DFT results

Pd2Si [P-62m], Fe2P-type structure, in tension along [0001], other stresses relaxed
functional: DFT (r2SCAN)
remark: not checked against measurements; approximate; only a few wavevectors were tested
true stress at the onset of the first instability (soft phonon mode): 10.1 GPa
tensile ε_eng at instability onset: 12.1 %

ZrN [Fm-3m], under a constant hydrostatic tension of 2 GPa, in tension along [111], other stresses relaxed, stress and strain counted from the hydrostatic state
functional: DFT (r2SCAN)
remark: not checked against measurements; approximate; only a few wavevectors were tested
true stress at the onset of the first instability (soft phonon mode): 56.2 GPa
tensile ε_eng at instability onset: 18.5 %

CuPd [Pm-3m], in tension along [100], other stresses relaxed
functional: DFT (r2SCAN)
remark: not checked against measurements; approximate; only a few wavevectors were tested
true stress at the onset of the first instability (soft phonon mode): 1.28 GPa
tensile ε_eng at instability onset: 3.0 %